Computed values

ZrAu2 [I4/mmm] was studied in r2SCAN meta-GGA, where its mean E_vac for a set of vacancies equals 1.03 eV.

UGaGe2 [P4/mmm] was studied in r2SCAN meta-GGA, where its mean E_vac for a set of vacancies equals 1.09 eV.

Within r2SCAN meta-GGA, HfSi2 [P6422] is found to have a mean E_vac for a set of vacancies of 2.55 eV.

Within r2SCAN meta-GGA, Cu4Ge [I4/m] is found to have a mean E_vac for a set of vacancies of 0.61 eV.

Pd5In2Al [Pbam] was studied in r2SCAN meta-GGA, where its mean E_vac for a set of vacancies equals 0.98 eV.

LaRu4Ge6 [I-42m] was studied in r2SCAN meta-GGA, where its mean E_vac for a set of vacancies equals 2.21 eV.

Within r2SCAN meta-GGA, YGa [Pm-3m] is found to have a mean E_vac for a set of vacancies of 0.89 eV.

Within r2SCAN meta-GGA, ScZr2In [I4/mmm] is found to have a mean E_vac for a set of vacancies of 2.34 eV.

Within r2SCAN meta-GGA, Mn3Fe9Co [P1] is found to have a mean E_vac for a set of vacancies of 1.57 eV.

Within r2SCAN meta-GGA, YAl2Ge2 [P-3m1] is found to have a mean E_vac for a set of vacancies of 0.38 eV.

Hf2IrAl8 [P4/mmm] was studied in r2SCAN meta-GGA, where its mean E_vac for a set of vacancies equals 1.01 eV.

ZrRh2Cu [P4/mmm] was studied in r2SCAN+rVV10, where its mean E_vac for a set of vacancies equals 2.20 eV.